DFT results

- AgZnCdTlS4 [Ama2, orthorhombic]: PBEsol (remark: doubtful: the gap is so narrow that the bands may be inverted) direction-averaged hole mass m_h (harmonic mean) 0.123 m_0
- K2SeF2Cl4 [I4/mmm, tetragonal]: WC direction-averaged hole mass m_h (harmonic mean) 1.860 m_0
- C5H4N2O3S2 [P-1, triclinic], pressurized to 1 GPa: rVV10 direction-averaged hole mass m_h (harmonic mean) 1.732 m_0
- ordered Sn0.25Ge0.75Se0.75Te0.25 [Pm, monoclinic], +1.2% equibiaxial strain in (001): LDA direction-averaged hole mass m_h (harmonic mean) 0.416 m_0
- BeZn3Se4 [P-43m, cubic], -3% axial strain in the [001] direction: GLLB-SC direction-averaged hole mass m_h (harmonic mean) 0.396 m_0
- Sb3AsN12 [R3m]: r2SCAN+rVV10 direction-averaged hole mass m_h (harmonic mean) 2.665 m_0
- cubic YOH [F-43m, cubic]: LDA (VWN) direction-averaged hole mass m_h (harmonic mean) 1.742 m_0
- C8H10P2 [P21/c]: rVV10 (remark: doubtful) direction-averaged hole mass m_h (harmonic mean) 3.448 m_0
- ordered Cd0.6Hg0.4S [Imm2, orthorhombic]: r²SCAN direction-averaged hole mass m_h (harmonic mean) 0.244 m_0, VRH shear modulus G 16.03 GPa, Young's modulus (Voigt–Reuss–Hill average) 44.15 GPa, Poisson's ratio (Voigt–Reuss–Hill average) 0.377, longitudinal wave velocity of the polycrystalline aggregate 3.745 km/s
- SrTa2O6 [P4/mmm, tetragonal], -1% equibiaxial strain in (001): r²SCAN (remark: doubtful) direction-averaged hole mass m_h (harmonic mean) 1.422 m_0
- W3Se2Te4 [P3m1, trigonal], -1.6% axial strain in the [1-100] direction: LDA direction-averaged hole mass m_h (harmonic mean) 0.676 m_0
- Ba4PI5 [Immm]: PBEsol (remark: doubtful) direction-averaged hole mass m_h (harmonic mean) 2.295 m_0